First-principles data

Calculations on Y6RhO12 [R-3] (at 300 K) with r2SCAN yield a κph of 4.2 W m⁻¹ K⁻¹, a κL (isotopically pure) of 4.2 W m⁻¹ K⁻¹, a lattice thermal conductivity κL for 100 nm grains of 2.9 W m⁻¹ K⁻¹, a lattice contribution to the thermal diffusivity of 1.7 mm²/s, a CV of 2.46 MJ/(m³ K) and a specific-heat-weighted anharmonic phonon linewidth in percent of frequency of 2.6.
Calculations on holes in Cu₃KSe₂ [C2/m] with HSE06 with spin–orbit coupling yield a S (300 K, doping 1e+18 cm⁻³) of 572 μV K⁻¹, a S (300 K, doping 1e+19 cm⁻³) of 374 μV K⁻¹, a S (300 K, doping 1e+20 cm⁻³) of 176 μV K⁻¹ and a S (300 K, doping 1e+21 cm⁻³) of 38 μV K⁻¹.
With r2SCAN with spin–orbit coupling, we obtain for InSiP3 [Pnma] (remark: The undoped crystal's own electrons and holes change the coefficient by 10 μV/K or more up to 10¹⁸ per cm³ at 300 K, up to 10¹⁹ at 600 K and up to 10²⁰ at 900 K, and the second set's often at heavier doping and lower temperature too. Those values, of which some even have their sign reversed, hang on the gap, and on giving electrons and holes the same relaxation time. r2SCAN usually makes a gap too narrow. HSE06 gives these bands a gap of 0.50 eV) an intrinsic carrier concentration at 300 K of 5.9e+17 cm^-3, an intrinsic carrier concentration at 600 K of 8.9e+18 cm^-3 and an intrinsic carrier concentration at 900 K of 2.9e+19 cm^-3.
With r2SCAN, we obtain for scheelite LuLiF₄ a Li phonon band center of 409 cm^-1, a Lu phonon band center of 141 cm^-1 and a F phonon band center of 300 cm^-1.
With HSE06 with spin–orbit coupling, we obtain for In₃AsP₂ [Cc] an intrinsic electrical conductivity in the most conductive direction divided by the relaxation time at 600 K of 0.00017 ×10¹⁸ per Ω m s, an intrinsic electrical conductivity in the most conductive direction divided by the relaxation time at 900 K of 0.0090 ×10¹⁸ per Ω m s, an electrical conductivity divided by relaxation time (undoped, second-best conducting axis, 600 K) of 0.00017 ×10¹⁸ per Ω m s, an electrical conductivity divided by relaxation time (undoped, second-best conducting axis, 900 K) of 0.0088 ×10¹⁸ per Ω m s, a σ/τ (no doping, third principal direction, T = 600 K) of 0.00017 ×10¹⁸ per Ω m s and a σ/τ (no doping, third principal direction, T = 900 K) of 0.0088 ×10¹⁸ per Ω m s.
With r2SCAN, we obtain for AlRbF₄ [P4/mmm] a largest ωLO among the polar modes of 773 cm^-1.
With r2SCAN+rVV10, we obtain for Mg₂P₂Se₆ [R3̄] (T = 600 K) a frequency below which phonons contribute 50% of κL in 100 nm grains of 50 cm^-1 and a frequency below which phonons contribute 90% of κL in 100 nm grains of 99 cm^-1.
Calculations on Mg₅SrSb₄ [P3̄m1] with r2SCAN and r2SCAN+rVV10 yield a static dielectric constant κ of 19.8.